When In4N3Sb (space group R3m) is calculated with r²SCAN (remark: without LO-TO splitting), the highest phonon wavenumber at q = 0 (without LO–TO splitting) is 604 cm-1. When Cu2AlBSe4 (space group I-4) (+1.5% uniaxial strain along [001]) is calculated with vdW-DF3-opt1, the strain energy per atom is 0.839 meV per atom and the uniaxial stress (+ tensile, − compressive) is 1.042 GPa.